Simulation summary

[r2SCAN+rVV10] Ba6Bi3As in P2_1/c, #14: electron occupation of the 5p subshell per barium atom = 6.0, occupied Ba 5p band center relative to the valence band maximum = -13.40 eV, electron occupation of the 6s subshell per bismuth atom = 1.8, occupied Bi 6s band center relative to the valence band maximum = -9.19 eV, electron occupation of the 6p subshell per bismuth atom = 4.9, occupied Bi 6p band center relative to the valence band maximum = -0.65 eV
[r2SCAN+U+rVV10] α-VO(SO4): electron occupation of the 3d subshell per vanadium atom = 3.0, occupied V 3d band center relative to the valence band maximum = -3.28 eV, electron occupation of the 3p subshell per sulfur atom = 1.2, occupied S 3p band center relative to the valence band maximum = -7.72 eV, electron occupation of the 2p subshell per oxygen atom = 4.8, occupied O 2p band center relative to the valence band maximum = -4.21 eV
[DFT (r2SCAN)] Fe2Pd5Pt5 in C2/m, #12: electron occupation of the 3d subshell per iron atom = 6.3, iron 3d band centre (filled states only, Fermi level at zero) = -4.00 eV, electron occupation of the 4d subshell per palladium atom = 9.3, palladium 4d band centre (filled states only, Fermi level at zero) = -2.95 eV, electron occupation of the 5d subshell per platinum atom = 9.0, platinum 5d band centre (filled states only, Fermi level at zero) = -3.29 eV
[DFT (r2SCAN)] CeRhGa in Pnma: electron occupation of the 5d subshell per cerium atom = 2.3, cerium 5d band centre (filled states only, Fermi level at zero) = -2.38 eV, electron occupation of the 4f subshell per cerium atom = 1.1, cerium 4f band centre (filled states only, Fermi level at zero) = -0.41 eV, electron occupation of the 4d subshell per rhodium atom = 8.3, rhodium 4d band centre (filled states only, Fermi level at zero) = -2.62 eV
[DFT (r2SCAN)] YAuGe in P6_3mc, #186: electron occupation of the 4p subshell per germanium atom = 3.3, germanium 4p band centre (filled states only, Fermi level at zero) = -3.66 eV
[DFT (r2SCAN)] CdMnCr4S8 in F-43m: electron occupation of the 4d subshell per cadmium atom = 10, occupied Cd 4d band center relative to the valence band maximum = -8.35 eV, electron occupation of the 3d subshell per manganese atom = 5.3, occupied Mn 3d band center relative to the valence band maximum = -2.61 eV, electron occupation of the 3d subshell per chromium atom = 4.7, occupied Cr 3d band center relative to the valence band maximum = -2.19 eV
[DFT (r2SCAN)] Y3Pt4Ga7 in C2/m: electron occupation of the 4p subshell per gallium atom = 2.2, gallium 4p band centre (filled states only, Fermi level at zero) = -3.55 eV
[DFT (r2SCAN)] BaPtGa3 in I4mm, #107: electron occupation of the 4p subshell per gallium atom = 2.2, gallium 4p band centre (filled states only, Fermi level at zero) = -2.97 eV
[DFT (r2SCAN)] Mg2In3Bi in P-1, #2: electron occupation of the 6p subshell per bismuth atom = 4.3, bismuth 6p band centre (filled states only, Fermi level at zero) = -2.64 eV
[DFT (r2SCAN)] La3Fe2Ge7 in Cmmm, #65: electron occupation of the 5d subshell per lanthanum atom = 2.3, lanthanum 5d band centre (filled states only, Fermi level at zero) = -2.90 eV, electron occupation of the 4f subshell per lanthanum atom = 0.2, lanthanum 4f band centre (filled states only, Fermi level at zero) = -1.66 eV, electron occupation of the 3d subshell per iron atom = 6.8, iron 3d band centre (filled states only, Fermi level at zero) = -2.55 eV
[DFT (r2SCAN)] SrPd3Tl2 in P6/mmm, #191: electron occupation of the 4d subshell per palladium atom = 9.4, palladium 4d band centre (filled states only, Fermi level at zero) = -2.79 eV, electron occupation of the 6s subshell per thallium atom = 1.4, thallium 6s band centre (filled states only, Fermi level at zero) = -7.20 eV, electron occupation of the 6p subshell per thallium atom = 2.2, thallium 6p band centre (filled states only, Fermi level at zero) = -2.81 eV
[r2SCAN+rVV10] Sn2WO5 in P2_1/c, #14: electron occupation of the 5s subshell per tin atom = 1.6, occupied Sn 5s band center relative to the valence band maximum = -3.75 eV, electron occupation of the 5p subshell per tin atom = 1.1, occupied Sn 5p band center relative to the valence band maximum = -3.05 eV, electron occupation of the 5d subshell per tungsten atom = 3.1, occupied W 5d band center relative to the valence band maximum = -5.16 eV
[DFT (r2SCAN)] PaSc3Tc3 in R3m, #160: electron occupation of the 4d subshell per technetium atom = 6.3, technetium 4d band centre (filled states only, Fermi level at zero) = -1.91 eV
[DFT (r2SCAN)] Sc5Si2Sb2 in Cmce, #64: electron occupation of the 3d subshell per scandium atom = 1.9, scandium 3d band centre (filled states only, Fermi level at zero) = -2.12 eV, electron occupation of the 3p subshell per silicon atom = 3.3, silicon 3p band centre (filled states only, Fermi level at zero) = -2.79 eV, electron occupation of the 5s subshell per antimony atom = 1.6, antimony 5s band centre (filled states only, Fermi level at zero) = -9.87 eV
[DFT (r2SCAN)] Sr2Ni4InAs3 in P-4m2: electron occupation of the 3d subshell per nickel atom = 9.0, nickel 3d band centre (filled states only, Fermi level at zero) = -1.75 eV, electron occupation of the 5s subshell per indium atom = 1.4, indium 5s band centre (filled states only, Fermi level at zero) = -5.93 eV, electron occupation of the 5p subshell per indium atom = 2.3, electron occupation of the 4s subshell per arsenic atom = 1.7
[DFT (r2SCAN)] YAu5 in P-62m, #189: electron occupation of the 4d subshell per yttrium atom = 2.3, yttrium 4d band centre (filled states only, Fermi level at zero) = -3.45 eV, electron occupation of the 5d subshell per gold atom = 9.7, gold 5d band centre (filled states only, Fermi level at zero) = -4.59 eV
[r2SCAN+rVV10] C12H18N4O6U in P-1, #2: electron occupation of the 5f subshell per uranium atom = 2.5, occupied U 5f band center relative to the valence band maximum = -2.12 eV, electron occupation of the 2p subshell per carbon atom = 2.7, occupied C 2p band center relative to the valence band maximum = -4.85 eV, electron occupation of the 2p subshell per oxygen atom = 4.5, occupied O 2p band center relative to the valence band maximum = -3.02 eV
[DFT (r2SCAN)] CmAg5 in F-43m, #216: Cm 6d PDOS per atom integrated over occupied states = 2.4, occupied Cm 6d band center relative to the Fermi level = -2.64 eV, Cm 5f PDOS per atom integrated over occupied states = 7.1, occupied Cm 5f band center relative to the Fermi level = -4.18 eV, electron occupation of the 4d subshell per silver atom = 9.8, silver 4d band centre (filled states only, Fermi level at zero) = -5.04 eV
[DFT (r2SCAN)] Sc2MgAu4Ga in R-3m, #166: electron occupation of the 3d subshell per scandium atom = 2.0, scandium 3d band centre (filled states only, Fermi level at zero) = -2.65 eV, electron occupation of the 5d subshell per gold atom = 9.6, gold 5d band centre (filled states only, Fermi level at zero) = -5.15 eV, electron occupation of the 4s subshell per gallium atom = 1.4, gallium 4s band centre (filled states only, Fermi level at zero) = -6.49 eV
[DFT (r2SCAN)] Ni11As8 in P41212: electron occupation of the 3d subshell per nickel atom = 8.8, nickel 3d band centre (filled states only, Fermi level at zero) = -2.42 eV, electron occupation of the 4s subshell per arsenic atom = 1.7, arsenic 4s band centre (filled states only, Fermi level at zero) = -12.14 eV, electron occupation of the 4p subshell per arsenic atom = 3.7, arsenic 4p band centre (filled states only, Fermi level at zero) = -4.76 eV
[r2SCAN+rVV10] C17H13N3O6 in P-1, #2: electron occupation of the 2p subshell per carbon atom = 2.8, occupied C 2p band center relative to the valence band maximum = -4.80 eV, electron occupation of the 1s subshell per hydrogen atom = 0.7, occupied H 1s band center relative to the valence band maximum = -5.62 eV, electron occupation of the 2p subshell per oxygen atom = 4.3, occupied O 2p band center relative to the valence band maximum = -4.05 eV
[r2SCAN+rVV10] CsBBr3 in Pnnm, #58: electron occupation of the 5p subshell per cesium atom = 6.0, occupied Cs 5p band center relative to the valence band maximum = -6.75 eV, electron occupation of the 2p subshell per boron atom = 2.2, electron occupation of the 4p subshell per bromine atom = 5.3, occupied Br 4p band center relative to the valence band maximum = -1.74 eV
[DFT (r2SCAN)] Ba3Au2Ga4 in C2/m, #12: electron occupation of the 5p subshell per barium atom = 6.0, barium 5p band centre (filled states only, Fermi level at zero) = -13.84 eV, electron occupation of the 5d subshell per gold atom = 9.7, gold 5d band centre (filled states only, Fermi level at zero) = -4.70 eV, electron occupation of the 4s subshell per gallium atom = 1.4, gallium 4s band centre (filled states only, Fermi level at zero) = -6.16 eV
[DFT (r2SCAN)] Sc3Rh2Ga3Ge in P-62m, #189: electron occupation of the 4p subshell per gallium atom = 2.2, gallium 4p band centre (filled states only, Fermi level at zero) = -3.19 eV, electron occupation of the 4s subshell per germanium atom = 1.3, germanium 4s band centre (filled states only, Fermi level at zero) = -8.92 eV, electron occupation of the 4p subshell per germanium atom = 2.9, germanium 4p band centre (filled states only, Fermi level at zero) = -3.86 eV